Calculated properties

When an O atom (bonded to 1 In and 3 Zn; 2.67 Å from the defect) (the lower in shift of 2 such) at an O vacancy with one H 4.2 Å away (charge -1; as H on metal; the missing O was bonded to 4 Zn; the metals nearest to the vacant site are Zn at 1.5 Å, Zn at 1.7 Å, In at 2.1 Å, Zn at 2.7 Å and Zn at 3.3 Å) in non-crystalline In–Ga–Zn oxide with [In]:[Ga]:[Zn] = 1:1:4 is calculated with r2SCAN meta-GGA (remark: not checked against measurements; a learned potential made the glass; it may ionize in a larger cell; metals trap two of the electrons, and in HSE06 such forms are almost never as stable as charge +1; without the cell's charged background, about 0.2 eV higher per unit of positive charge; with the core hole its sign may differ), the initial-state contribution to the O 1s binding energy shift from the average over O atoms in the defect-free film is -0.51 eV and the initial-state oxygen 1s core-electron binding energy minus that of the same atom without the defect is -0.35 eV.
We ran LAK + Landauer transport on Sn substituting for Al at the Σ5 (310)[001] symmetric tilt grain boundary in θ-CuAl2 (solute concentration per unit boundary area: 1.1 nm⁻²) (remark: the same calculation in r2SCAN missed its lab check on pure metals' clean boundaries; may include another fault beside the boundary; may not be converged) and found that its ΔγGB (specific resistance change from the clean GB) is 0.020 fΩ m², its Sharvin-corrected specific resistance is 0.544 fΩ m², its electron reflection coefficient R (mean) is 33.1 % and its Landauer conductance per unit cross-sectional area is 0.6088 ×10¹⁵ S/m².
When As adsorbed on free-standing single-layer 2H-WS₂ is calculated with HSE06 hybrid DFT (remark: such values missed their lab check), the E(+/0) - E_VBM is 0.51 eV, the E_CBM - E(+/0) is 1.85 eV and the ε(+1/0) vs. vacuum is -5.60 eV.
We ran r2SCAN+rVV10 on the etch step *Zn + *OH + HBr(g) → *Zn-Br + H2O(g) (HBr turning OH into H2O) on hydroxylated wurtzite ZnO(10-10), with 3.0 terminal OH, 3.0 bridging OH and 3.0 H2O per nm² (simulation cell of 1.34 nm²) and found that its highest occupied orbital energy of the initial slab on the absolute vacuum scale is -5.85 eV, its LUMO level of the slab before the etch step (E_vac = 0) is -4.08 eV, its vacuum-referenced energy of the slab's highest occupied state after reaction and desorption of any volatile product is -6.21 eV and its position of the slab's lowest empty electronic level after the step and loss of any gaseous product (vacuum level set to zero) is -4.43 eV.
When an N atom (bonded to N, and to 3 Co of the surface) of intact adsorbed N2O on adsorbate-free Co(0001) (θ = 1.19 nm⁻²) is calculated with PBEsol ΔSCF on r2SCAN+rVV10 geometries (remark: at best metastable, as a reacted form is lower), the N 1s core-level binding energy relative to EF (calibrated against one experimental peak) is 398.05 eV.
When an O atom (bonded to 2 Si at 1.63 Å with an angle of 151°; 6.0 Å from the defect's centre; 5.0 Å into the amorphous SiO2 from the other interface) at interstitial H (charge +1; 4.7 Å into the amorphous SiO2 from the interface) in a stack of SiO2 on Si(001) under 1.5% biaxial tension is calculated with HSE06 ΔSCF (remark: atoms' shifts narrowly missed their lab check; one small model of the interface), the O 1s core-level shift relative to the same atom in the defect-free structure is 0.46 eV.
When Cl loss from SiH₂Cl₂* to give SiH₂Cl* and Cl* on the Si-terminated (10-12) facet of TaSi₂ already carrying 17.7 Ta adatoms per nm² (in-plane cell area 1.53 nm²) is calculated with harmonic transition-state theory on RPBE//rev-vdW-DF2 (remark: the layer has a lower arrangement that the search missed; the surface itself rearranges; further bonds break past the saddle), the log₁₀ of the surface reaction probability per collision from the gas phase at 300 °C is 0.0.
When an O atom (neighbours Ga at 1.80 Å (which has 4 O), Ga at 1.86 Å (4 O), In at 2.50 Å (6 O)) in non-crystalline In–Ga–Zn oxide with [In]:[Ga]:[Zn] = 1:4:1 (defect-free, melt-quenched sample 1, broadened by 1 eV, energy scale aligned to the experimental peak of ZnO) is calculated with r2SCAN with half a core hole (remark: not checked against measurements; a learned potential made the glass), the O K-edge absorption cross section at the 1st of 3 peaks is 0.92 Mb, the O K-edge absorption cross section at the 2nd of 3 peaks is 1.30 Mb and the photoabsorption cross-section σ at the 3rd of 3 O K-edge peaks is 0.39 Mb.
When H loss from Si₃H₈* to give SiH₃SiHSiH₃* and H* on the Si-terminated (110) facet of Mo₃Si already carrying 5.9 I adatoms per nm² (in-plane cell area 1.35 nm²) is calculated with harmonic transition-state theory on optB88-vdW//rev-vdW-DF2 (remark: the same calculation in rev-vdW-DF2 missed its lab check on clean surfaces' barriers; an adsorbate has partly split; the layer rearranges into a higher form than its reference, and a lower one may exist), the common logarithm of the rate constant of the back reaction in s⁻¹ per site, at 300 °C and unit coverages is 11.3.
When the reaction HCOOH* → COOH* + H* on Mo(110) precovered with 5.3 I per nm² (1.12 nm² cell) is calculated with r2SCAN+rVV10//rev-vdW-DF2 (remark: the same calculation in rev-vdW-DF2 missed its lab check on clean surfaces' barriers; the barrier may be too high, as the path starts above the reactants' lowest state; the layer rearranges into a higher form than its reference, and a lower one may exist), the Ea from the adsorbed reactant is 0.40 eV, the activation energy of the reverse reaction from the separately adsorbed products is 0.96 eV and the ΔEa,app (covered − clean), with gas-phase reference states is 0.84 eV.
We ran r2SCAN meta-GGA on Ni on B's site in HfB2 (P6/mmm) (rich limits set by the pure elements or spontaneous vacancies, ignoring other compounds) (remark: not checked against measurements; may not be converged with the cell's size) and found that its Ni impurity formation energy in the Hf-rich limit, referenced to bulk Ni is 0.20 eV and its Ni impurity formation energy in the B-rich limit, referenced to bulk Ni is 1.80 eV.
We ran r2SCAN meta-GGA on platinum dialuminide (PtAl₂) (Fm-3m, #225) (CaF2-type, [111] compression, all other stresses relaxed to zero) (remark: past the first instability in r2SCAN) and found that its deformation energy (8% compressive strain) is 51.1 meV/atom, its deformation energy (10% compressive strain) is 81.5 meV/atom, its deformation energy (12% compressive strain) is 119.8 meV/atom, its deformation energy (14% compressive strain) is 166.0 meV/atom, its deformation energy (16% compressive strain) is 219.5 meV/atom and its deformation energy (18% compressive strain) is 281.1 meV/atom.